crystal & symmetry & case & functional & result \\
\hline
Pb$_2$STe (11$\bar{2}$0) surface & R3m & 10.6 Å film & r2SCAN meta-GGA & EA 3.32 eV \\
CuIn & C2/m & - & r2SCAN meta-GGA & cell length a 12.72 Å; b-axis lattice constant 4.437 Å; cell length c 7.385 Å \\
tetragonal SnHgCs$_2$Te$_4$ & I$\bar{4}$2m, tetragonal & (100) face, 13.5-Å-thick slab & HISS & calculated E$_g$ (direct) 2.033 eV \\
MoPt$_3$ & Pmmm & - & HSEsol & density of electronic states g(E) within roughly 0.2 eV on either side of the Fermi level 0.530 states/eV per atom; mean Fermi velocity ⟨v$_F$⟩ 7.051 10⁵ m/s \\
BaAg$_2$InSe$_4$ & I$\bar{4}$2m & - & PET-MAD-S 1.6 (machine-learned potential) & elastic tensor component C$_{44}$ 13.88 GPa; isotropic Poisson ratio (VRH) 0.335; v$_L$ (polycrystal) 3.324 km/s; S-wave velocity of the polycrystalline material 1.657 km/s; elastic-constant Debye temperature T$_D$ 183.3 K \\
Nb6WPd & I4/mmm & - & GGA-PBEsol & volume 16.9 Å3/atom \\
PdAu$_{12}$Ag$_3$ & P4/mmm & neutral native Pd interstitial, 32-atom cell & r2SCAN meta-GGA & largest displacement of a host atom 0.994 Å \\
Cs$_2$Cd$_2$OSe$_2$ (0 1 0) surface & C2/m & 4.3 Å film & HISS+SOC & calculated E$_g$ (direct) 2.633 eV \\